When NiS (P63/mmc) is measured, the density is 5.5 g/cm³ (NiAs type). When NiS (phase not stated) is measured, the cohesive energy is 189 kcal/mol.
Q: What does r2SCAN+rVV10 give for NiAs-type nickel(II) sulfide?
A: The ρ_calc is 5.43 g/cm³, the energy relative to the most stable decomposition products is -26 meV atom⁻¹ and the cohesive energy is 4.50 eV per atom.

Task: estimate the DFT-PBE result for Bi3La5 in P63/mcm, No. 193.
Answer: ρ_calc 7.92 g/cm³, energy relative to the most stable decomposition products -8 meV atom⁻¹, cohesive energy 4.43 eV per atom and electronic density of states at the Fermi level N(EF) 1.19 per eV per atom

In the lab, Nb2C (P-3m1) shows a density of 7.85 g/cm³ (Mo2C type, x-ray). In the lab, Nb2C (hexagonal, P63/mmc) shows a cohesive energy of 8.1 eV per atom (atomization energy from thermochemical data at 298 K).
Task: estimate the r2SCAN+rVV10 result for Nb2C in P-3m1.
Answer: ρ_calc 7.80 g/cm³, cohesive energy 7.68 eV per atom and electronic density of states at the Fermi level N(EF) 0.275 per eV per atom

Q: What does DFT-r2SCAN give for NaTiTaO5 in P21/m?
A: The ρ_calc is 5.01 g/cm³, the energy relative to the most stable decomposition products is 64 meV atom⁻¹ and the cohesive energy is 6.48 eV per atom.